First-principles data

Task: estimate the DFT-r2SCAN result for a Zn atom (neighbours O at 1.88, 1.95 and 2.01 Å; nearest metal In at 2.99 Å; 1.8 Å from the defect) at an O vacancy (charge +1; the missing O was bonded to 3 In and 1 Zn; nearest metals Zn at 1.8 Å, In at 2.0 Å, In at 2.3 Å, In at 2.5 Å and Ga at 3.6 Å) in InGaZnO4 (amorphous) (remark: not checked against measurements; a learned potential made the glass; the isotropic part lacks core polarization; this form is never the stable one in HSE06).
Answer: ⁶⁷Zn isotropic hyperfine parameter A_iso 156 MHz, smallest-magnitude ⁶⁷Zn A-tensor principal component 148 MHz, intermediate-magnitude principal value of the ⁶⁷Zn hyperfine tensor 150 MHz and ⁶⁷Zn hyperfine tensor eigenvalue of greatest magnitude 171 MHz